PBEsol run on CsCuBr3 (I4/mmm), +2.4% uniaxial strain along [001] finished: strain energy per atom = 1.123 meV per atom, uniaxial stress σ (positive in tension) = 0.555 GPa
WC run on SrKCO3F (P-6m2), -1% biaxial strain in the (0001) plane finished: strain energy per atom = 1.214 meV per atom, average in-plane stress (tensile positive) = -1.254 GPa
PET-OMat-S (machine-learned potential) run on Ni14CoMn (Amm2), -1.2% uniaxial strain along [010] finished: strain energy per atom = 1.300 meV per atom, uniaxial stress σ (positive in tension) = -3.255 GPa
GFN1-xTB (tight binding) run on Al4InAs4Sb (I-4m2), +0.8% biaxial strain in the (001) plane finished: strain energy per atom = 0.373 meV per atom, average in-plane stress (tensile positive) = 0.314 GPa
PET-OMat-S+D3(BJ) (machine-learned potential) run on AlGa7Se5S3 (P3m1), +2.25% shear strain between [1-100] and [11-20] finished: strain energy per atom = 1.348 meV per atom, shearing stress = 0.833 GPa
EAM (force field) run on NiPtFe4 (P6/mmm), -2% biaxial strain in the (0001) plane finished: strain energy per atom = 13.92 meV per atom, average in-plane stress (tensile positive) = -10.32 GPa
MEAM (force field) run on PtNi7 (P-6m2), -1.2% biaxial strain in the (0001) plane finished: strain energy per atom = 4.477 meV per atom, average in-plane stress (tensile positive) = -5.369 GPa
MACE-MPA-0 (machine-learned potential) run on wurtzite-stannite ZnCu2SiS4, +4.5% uniaxial strain along [010], other dimensions held finished: strain energy per atom = 12.55 meV per atom, uniaxial stress σ (positive in tension) = 4.632 GPa
MACE-MPA-0 (machine-learned potential) run on cubic Laves phase Co2Y (Fd-3m), +1.6% biaxial strain in the (111) plane finished: strain energy per atom = 3.581 meV per atom, average in-plane stress (tensile positive) = 2.292 GPa
PBEsol run on thortveitite-type In2Si2O7, -1.5% biaxial strain in the (010) plane finished: strain energy per atom = 4.396 meV per atom, average in-plane stress (tensile positive) = -3.628 GPa
MACE-MPA-0 (machine-learned potential) run on YScTaNbO8 (P2), +3% uniaxial strain along [100], other dimensions held finished: strain energy per atom = 8.860 meV per atom, uniaxial stress σ (positive in tension) = 7.432 GPa
PBEsol run on SnCu3 (P6_3/mmc), -1.2% biaxial strain in the (11-20) plane finished: strain energy per atom = 1.895 meV per atom, average in-plane stress (tensile positive) = -1.903 GPa
r2SCAN+D3(BJ) run on SnZr2SSe5 (Cm), +1.6% biaxial strain in the (001) plane, other dimensions held finished: strain energy per atom = 5.113 meV per atom, average in-plane stress (tensile positive) = 1.986 GPa
SevenNet-0 (machine-learned potential) run on Ru2Ir3Co (Amm2), +2% uniaxial strain along [100] finished: strain energy per atom = 4.118 meV per atom, uniaxial stress σ (positive in tension) = 4.706 GPa
WC run on PbTe (P6_3/mmc), +2% uniaxial strain along [0001], other dimensions held finished: strain energy per atom = 3.048 meV per atom, uniaxial stress σ (positive in tension) = 1.472 GPa, median photon energy hν for optical transitions = 2.137 eV
MACE-MPA-0 (machine-learned potential) run on Ir2PuSi2 (P4/nmm), +2.25% uniaxial strain along [110] (remark: not the ground state) finished: strain energy per atom = 2.623 meV per atom, uniaxial stress σ (positive in tension) = 2.105 GPa